Q: What does rev-vdW-DF2 give for adsorbed CC(O)C(O)O on Cu(111)?
A: The shortest bond from adsorbate C to surface Cu is 1.91 Å, the shortest bond from adsorbate O to surface Cu is 2.05 Å, the longest C-C bond length within the adsorbate is 1.60 Å and the longest C-O bond length within the adsorbate is 1.27 Å.